Computed values

Li2Bi2Nb2O9 in #165
functional: HSEsol
formation energy from the elements: -2.12 eV atom⁻¹

Ba6O5 in #123
functional: r2SCAN+rVV10
formation energy from the elements: -2.53 eV atom⁻¹

MnPtGa in #216
functional: r2SCAN
formation energy from the elements: -0.55 eV atom⁻¹

La4BiHO3Te in #25
functional: HSE06
formation energy from the elements: -2.52 eV atom⁻¹

YSnRuO6 in #33
functional: r2SCAN
formation energy from the elements: -2.14 eV atom⁻¹

NaTaSi2O7 in #7
functional: r2SCAN
formation energy from the elements: -2.95 eV atom⁻¹

PbTi3O7 in #11
functional: r2SCANh
formation energy from the elements: -3.01 eV atom⁻¹

NbS3 in #11
functional: vdW-DF-cx
formation energy from the elements: -0.90 eV atom⁻¹

Be2SiSe4 in #82
functional: r2SCAN
formation energy from the elements: -0.71 eV atom⁻¹

Ti2Rh5Ga in #55
functional: r2SCAN
formation energy from the elements: -0.84 eV atom⁻¹

Ca11Fe2N10 in #8
functional: r2SCAN
formation energy from the elements: -0.89 eV atom⁻¹

LiTiPtIn in #216
functional: r2SCAN
formation energy from the elements: -0.56 eV atom⁻¹

CrO3 in Pnma
functional: r2SCAN+rVV10
formation energy from the elements: -1.62 eV atom⁻¹
experimental value: CrO3 (orthorhombic, Ama2): formation enthalpy = -589.5 kJ/mol (298 K)

ScTi6C3 in #166
functional: r2SCAN
formation energy from the elements: -0.65 eV atom⁻¹

Re2IrB6 in P-62m
functional: r2SCAN
formation energy from the elements: -0.35 eV atom⁻¹

Sr10Mg5W3Mo2O30 in #87
functional: r2SCAN
formation energy from the elements: -2.97 eV atom⁻¹

Zr3Rh2IrIn3 in P-6
functional: LDA
formation energy from the elements: -0.68 eV atom⁻¹

Pt2Au4Zn in #139
functional: r2SCAN
formation energy from the elements: -0.18 eV atom⁻¹

Al32O47 in C2
functional: r2SCAN
formation energy from the elements: -3.25 eV atom⁻¹

ScNb5C6 in #12
functional: PBEsol
formation energy from the elements: -0.68 eV atom⁻¹

Nd2Hf2O7 pyrochlore
functional: r2SCAN
formation energy from the elements: -3.83 eV atom⁻¹

Hf4Ti2RhIr5Bi2Sb4 in P21/m
functional: r2SCAN
formation energy from the elements: -0.53 eV atom⁻¹

Ru3PdIn4 in #229
functional: r2SCAN+rVV10
formation energy from the elements: -0.18 eV atom⁻¹

Cs28HgZn7P14 in #148
functional: HSE06
formation energy from the elements: -0.38 eV atom⁻¹

Ba3NiO4 in #47
functional: r2SCAN+U
formation energy from the elements: -2.40 eV atom⁻¹

LiVF6 in #148
functional: r2SCAN
formation energy from the elements: -3.05 eV atom⁻¹

KBiF4 in #62
functional: r2SCAN
formation energy from the elements: -2.79 eV atom⁻¹

Mg4InAsSe4 in #160
functional: r2SCAN
formation energy from the elements: -1.23 eV atom⁻¹

V2P2O7 in #14
functional: r2SCAN+U
formation energy from the elements: -2.45 eV atom⁻¹

Na3LiPd2H12 in #115
functional: r2SCAN+rVV10
formation energy from the elements: -0.23 eV atom⁻¹

BiIr2SbS2 in #4
functional: r2SCAN
formation energy from the elements: -0.46 eV atom⁻¹

BaSnIr2O6 in #176
functional: HSE06
formation energy from the elements: -1.46 eV atom⁻¹